First-principles data

formula; case; functional; remark; ¹⁷O quadrupolar coupling constant C_Q [MHz]
amorphous InGaZnO4 of low density (4.75 g/cm³); "O atom (bonded to 2 In, 1 Ga and 1 Zn; 2.70 Å from the defect) at an O vacancy holding one H (charge -1; as H on metal; the missing O was bonded to 1 In and 2 Ga; nearest metals Ga at 1.6 Å, Ga at 1.8 Å, In at 2.3 Å, Zn at 3.2 Å and Zn at 3.2 Å)"; LAK on r²SCAN geometries; "such values missed their lab check; a learned potential made the glass; metals trap two of the electrons, and in HSE06 such forms are almost never as stable as charge +1"; 3.71